- BaCa₂Sn (001) surface (Cmcm, no. 63), film thickness 18.0 Å: DFT-HSE06 (remark: doubtful: it includes the strain energy of another functional's geometry) surface energy 0.61 J/m2
- Cd₂OSe (100) surface (Cmc2₁, no. 36), film thickness 7.5 Å: DFT-r2SCAN surface energy 0.38 J/m2
- F₆PdRb₂ (111) surface (Fm3̄m, no. 225), film thickness 4.9 Å: DFT-PBEsol surface energy 0.10 J/m2
- Sc3Au2Cu (P4/mmm), (110) surface, 7.0 Å film: HSE12s (remark: doubtful: it includes the strain energy of another functional's geometry) surface energy 1.31 J/m2
- LiO₂RbZn (100) surface (I4̄m2, no. 119), film thickness 5.2 Å: DFT-PBEsol surface energy 0.85 J/m2
- BaIr₄Si₄ (001) surface (I4/m, no. 87), film thickness 8.2 Å: DFT-r2SCAN surface energy 1.65 J/m2
- Bi₄Rh (110) surface (P4/nbm, no. 125), film thickness 19.9 Å: MACE-MPA-0 (machine-learned potential) surface energy 0.46 J/m2
- LaSnZr₂ (001) surface (Cmcm, no. 63), film thickness 6.6 Å: DFT-r2SCAN (remark: doubtful: it includes the strain energy of another functional's geometry) surface energy 1.38 J/m2
- MoSi2-type Ti2Pd (I4/mmm), (101) surface, 8.8 Å film: mBEEF (remark: doubtful: it includes the strain energy of another functional's geometry) surface energy 2.11 J/m2
- NaPoSe₂ (110) surface (I4₁/amd, no. 141), film thickness 8.4 Å: r2SCAN+SOC (remark: doubtful: it includes the strain energy of another functional's geometry) surface energy 0.35 J/m2
- Ge₃La₂O₂Sc₄ (101) surface (I4/mmm, no. 139), film thickness 4.2 Å: MACE-MPA-0 (machine-learned potential) surface energy 1.03 J/m2
- CrGeO4 (I41md), (110) surface, 8.8 Å film: r2SCAN+rVV10 (remark: doubtful: it includes the strain energy of another functional's geometry) surface energy 1.57 J/m2
- RhV₂W (110) surface (P4/mmm, no. 123), film thickness 6.4 Å: r2SCAN+SOC (remark: doubtful: it includes the strain energy of another functional's geometry) surface energy 2.78 J/m2
- PbFCl-type FNdS (001) surface, film thickness 20.4 Å: SevenNet-l3i5 (machine-learned potential) surface energy 0.50 J/m2
- ordered Mg₂PdGa₀.₅Al₀.₅ (112̄0) surface (P6̄m2, no. 187), film thickness 6.6 Å: BEEF-vdW (remark: doubtful: it includes the strain energy of another functional's geometry) surface energy 1.01 J/m2
- Ni₄Si (110) surface (I4/m, no. 87), film thickness 11.5 Å: PET-OMAD-S (machine-learned potential) surface energy 2.65 J/m2
- Al₂Cu₄Y (101) surface (I4/mmm, no. 139), film thickness 7.9 Å: DFT-PBEsol surface energy 1.65 J/m2
- Ta₄W (100) surface (I4/m, no. 87), film thickness 10.9 Å: EAM (force field) surface energy 2.45 J/m2
- Ti3Cr2N5 (Immm), (001) surface, 21.9 Å film: MS-PBEl (remark: doubtful: it includes the strain energy of another functional's geometry) surface energy 2.56 J/m2
- Bi₂CaIn₃ (001) surface (C2/c, no. 15), film thickness 13.2 Å: HISS (remark: doubtful: it includes the strain energy of another functional's geometry) surface energy 0.39 J/m2
- CsNaHgF6 (P312), (11-20) surface, 5.9 Å film: DFT (LDA) (remark: doubtful: it includes the strain energy of another functional's geometry) surface energy 0.42 J/m2
- C₃N₂Ti₆ (110) surface (C2/m, no. 12), film thickness 13.0 Å: PET-OMat-S (machine-learned potential) surface energy 2.44 J/m2
- BaGaPd₂ (101̄0) surface (R3̄m, no. 166), film thickness 7.6 Å: SevenNet-0 (machine-learned potential) surface energy 0.79 J/m2
- Al₅NiRu₄ (101) surface (P4/mmm, no. 123), film thickness 11.7 Å: DFT (LDA) (remark: doubtful: it includes the strain energy of another functional's geometry) surface energy 3.11 J/m2
- SbSeZr (100) surface (Immm, no. 71), film thickness 3.8 Å: DFT-r2SCAN surface energy 0.85 J/m2
- Au₂La₂Ni (001) surface (C2/m, no. 12), film thickness 10.5 Å: WC (remark: doubtful: it includes the strain energy of another functional's geometry) surface energy 1.12 J/m2
- CaPtSi (001) surface (P2₁3, no. 198), film thickness 12.6 Å: DFT-r2SCAN surface energy 1.38 J/m2
- AuRh₂Zr₂ (100) surface (P4/mbm, no. 127), film thickness 11.0 Å: DFT-PBEsol (remark: doubtful: the cells may differ in a second way, such as a distortion that only some of them made, so their differences needn't come from the stated change) surface energy 1.98 J/m2
- ordered RhZn₂Ge₀.₅Si₀.₅ (112̄0) surface (P6̄m2, no. 187), film thickness 10.2 Å: PET-OMat-S (machine-learned potential) (remark: doubtful: the cells may differ in a second way, such as a distortion that only some of them made, so their differences needn't come from the stated change) surface energy 1.14 J/m2
- Ga₂Pt₂Rh (101̄1) surface (P3̄m1, no. 164), film thickness 8.8 Å: PET-OMat-S (machine-learned potential) surface energy 1.29 J/m2
- Cl₂CuK (101̄0) surface (R3̄m, no. 166), film thickness 9.8 Å: DFT-PBEsol surface energy 0.23 J/m2
- AgO₂Rb (100) surface (C2/c, no. 15), film thickness 16.3 Å: DFT-PBEsol surface energy 0.43 J/m2